Al$_6$Te$_3$SeS$_2$, 2D form
functional: HSEsol
remark: doubtful: it includes the strain energy of another functional's geometry
mixing energy relative to isostructural Al$_2$TeSe and Al$_2$TeS sheets: -2.100 meV atom⁻¹